Computed values

Q: What does HSE give for the (110) surface of TiNbCN (space group I41md) (7.7 Å film)?
A: The calculated Eg is 0.00 eV.

Task: estimate the GGA-PBEsol result for the (001) facet of RhAsP (space group No. 4) (13.7 Å film).
Answer: calculated Eg 0.00 eV

Q: What does HSE give for a (110) surface slab of Mn2FeGa (about 8 Å thick, with Sn for the outermost Ga)?
A: The calculated Eg is 0.00 eV.

Task: estimate the HSE result for the (0001) facet of Fe3Si (space group No. 194) (4.1 Å film).
Answer: calculated Eg 0.00 eV
Experimentally, bulk Fe3Si (Fm-3m) has a band gap of 0 eV (metallic, no gap).

Task: estimate the LDA (VWN) result for Y3Ru2Ni (space group P4/mmm).
Answer: calculated Eg 0.00 eV

Q: What does HSE give for the (001) surface of ZnGeO3 (space group Pnma) (7.5 Å film)?
A: The calculated Eg is 3.17 eV.

Q: What does r²SCAN+rVV10 give for the (100) surface of Ta2NiSi2 (space group C2/m) (8.3 Å film)?
A: The calculated Eg is 0.00 eV.

Task: estimate the SOGGA11 result for Zn2Hg2STe3 (space group No. 8).
Answer: calculated Eg 0.27 eV

Q: What does HSE12 give for BaVRuO6 (space group No. 149) (remark: not the ground state)?
A: The calculated Eg is 2.17 eV.

Task: estimate the HSE result for Cr2In4SeS7 (space group Cm).
Answer: calculated Eg 0.00 eV

Q: What does r²SCAN+D3(BJ) give for the (100) facet of RbLiBr2 (space group No. 71) (8.5 Å film)?
A: The calculated Eg is 4.68 eV.

Task: estimate the HISS result for Cs2InCrI6 (space group No. 225) (remark: not the ground state).
Answer: calculated Eg 1.23 eV

Q: What does HSE12s give for the (100) facet of Mg3S2Se (space group No. 71) (3.7 Å film)?
A: The calculated Eg is 3.02 eV.

Q: What does HISS give for the (11-20) facet of Ru3Pt2Ni (space group No. 156) (5.4 Å film)?
A: The calculated Eg is 0.00 eV.

Task: estimate the HISS+SOC result for MgBeZnTe3 (space group No. 156).
Answer: calculated Eg 2.79 eV

Task: estimate the BEEF-vdW result for the (110) surface of MgRhCuSn (space group F-43m) (8.9 Å film).
Answer: calculated Eg 0.00 eV